Formula; System; Functional; Remark; Result
clean W(110) surface; "bis(cyclopentadienyl)dimethylhafnium adsorbed on a full inhibitor layer of acetylacetone (enol) (bound by Hacac → C5H7O2* + ½ H2; 2.7 per nm²), lateral cell area: 1.48 nm²"; transition-state theory on optB88-vdW//r2SCAN+rVV10; "not checked against measurements; with estimated vibrations"; "Arrhenius activation energy of molecular desorption (250 °C) 0.68 eV; log10 of the rate constant of molecular desorption in s⁻¹ (150 °C) 9.6; log10 of the rate constant of molecular desorption in s⁻¹ (250 °C) 11.2; log10 of the rate constant of molecular desorption in s⁻¹ (350 °C) 12.2"
a-Si3N4 surface bearing 4.3 NH2 groups and 4.3 NH groups per nm²; "MoCl5 adsorbed on a full inhibitor layer of 2,2,6,6-tetramethyl-3,5-heptanedione (enol) (bound by Hthd + NH2* → C11H19O2* + NH3; 1.7 per nm²), less one molecule per cell,, lateral cell area: 1.16 nm²"; transition-state theory on r2SCAN+rVV10; "not checked against measurements; one patch of a glass that a learned potential made; the adsorbed precursor is ionized, so this holds only at about one per cell; the reference layer relaxed to a lower form; the slab has a lower form; with estimated vibrations"; "Arrhenius activation energy of molecular desorption (400 °C) 1.00 eV; log10 of the prefactor of molecular desorption in s⁻¹ (400 °C) 16.5; log10 of the rate constant of molecular desorption in s⁻¹ (250 °C) 6.9; log10 of the rate constant of molecular desorption in s⁻¹ (400 °C) 9.1; log10 of the rate constant of molecular desorption in s⁻¹ (550 °C) 10.4"
a-Al2O3 with a surface OH coverage of 7.2 per nm²; "Mo(CO)6 adsorbed on a full inhibitor layer of bis(dimethylamino)dimethylsilane (bound by SiMe2(NMe2)2 + H* → SiC4H12N* + C2H7N; 1.8 per nm²), lateral cell area: 1.11 nm²"; transition-state theory on ωB97M-V//r2SCAN+rVV10; "not checked against measurements; one patch of a glass that a learned potential made; the slab has a lower form; with estimated vibrations"; "Arrhenius activation energy of molecular desorption (250 °C) 0.47 eV; log10 of the rate constant of molecular desorption in s⁻¹ (150 °C) 10.8; log10 of the rate constant of molecular desorption in s⁻¹ (250 °C) 11.9; log10 of the rate constant of molecular desorption in s⁻¹ (350 °C) 12.6"
a-SiO2 with a surface OH coverage of 4.1 per nm²; "(cyclopentadienyl)tris(dimethylamido)hafnium adsorbed on a full inhibitor layer of butanoic acid (bound by nPrCOOH + OH* → C4H7O2* + H2O; 3.4 per nm²), lateral cell area: 1.45 nm²"; transition-state theory on ωB97M-V//r2SCAN+rVV10; "not checked against measurements; one patch of a glass that a learned potential made; the slab has a lower form; with estimated vibrations"; "Arrhenius activation energy of molecular desorption (250 °C) 0.86 eV; log10 of the rate constant of molecular desorption in s⁻¹ (150 °C) 8.9; log10 of the rate constant of molecular desorption in s⁻¹ (250 °C) 10.8; log10 of the rate constant of molecular desorption in s⁻¹ (350 °C) 12.2"
amorphous HfO2 with 6.7 OH per nm²; "H2O adsorbed on a full inhibitor layer of bis(dimethylamino)dimethylsilane (bound by SiMe2(NMe2)2 + H* → SiC4H12N* + C2H7N; 1.7 per nm²), 1.19 nm² cell"; transition-state theory on rev-vdW-DF2//r2SCAN+rVV10; "r2SCAN+rVV10 missed its lab check on layers' densities and losses; one patch of a glass that a learned potential made"; "Arrhenius activation energy of molecular desorption (250 °C) 0.47 eV; log10 of the rate constant of molecular desorption in s⁻¹ (150 °C) 10.0; log10 of the rate constant of molecular desorption in s⁻¹ (250 °C) 11.1; log10 of the rate constant of molecular desorption in s⁻¹ (350 °C) 11.9; log10 of the rate constant of molecular desorption in s⁻¹ (450 °C) 12.4"
bare TiN(100); "MoCl5 adsorbed on a full inhibitor layer of acetylacetone (enol) (bound by Hacac → C5H7O2* + ½ H2; 3.4 per nm²), 1.78 nm² cell"; transition-state theory on r2SCAN+rVV10; "not checked against measurements; each molecule is taken to wait as the bound ion; the adsorbed precursor is ionized, so this holds only at about one per cell; with estimated vibrations"; "Arrhenius activation energy of molecular desorption (400 °C) 2.30 eV; log10 of the prefactor of molecular desorption in s⁻¹ (400 °C) 16.8; log10 of the rate constant of molecular desorption in s⁻¹ (250 °C) -5.3; log10 of the rate constant of molecular desorption in s⁻¹ (400 °C) -0.4; log10 of the rate constant of molecular desorption in s⁻¹ (550 °C) 2.7"
clean Ru(0001) surface; "(ethylcyclopentadienyl)(pyrrolyl)ruthenium adsorbed on a full inhibitor layer of (dimethylamino)trimethylsilane (bound by SiMe3(NMe2) → SiC5H14N* + ½ H2; 1.9 per nm²), lateral cell area: 1.57 nm²"; transition-state theory on r2SCAN+rVV10; "not checked against measurements; with estimated vibrations"; "Arrhenius activation energy of molecular desorption (250 °C) 0.61 eV; log10 of the prefactor of molecular desorption in s⁻¹ (250 °C) 18.0; log10 of the rate constant of molecular desorption in s⁻¹ (150 °C) 10.7; log10 of the rate constant of molecular desorption in s⁻¹ (250 °C) 12.1; log10 of the rate constant of molecular desorption in s⁻¹ (350 °C) 13.0"